Calculations on the (211) surface of CrIn2SnAs4 (I-42m) with r²SCAN+rVV10 yield a surface energy σ of 0.80 J m⁻².
Calculations on a (110)-oriented cubic RhPtP surface (#216) with r2SCAN meta-GGA yield a work function Φ of 5.02 eV.
With r2SCAN meta-GGA, we obtain for tetragonal TaMn₂Al₅ (#139) a net spin moment of 0.63 Bohr magnetons per atom.
Calculations on orthorhombic CsDyZnSe₃ (#63) with DD-r²SCANH (remark: 4f levels left out) yield a theoretical VBM–CBM gap of 3.74 eV.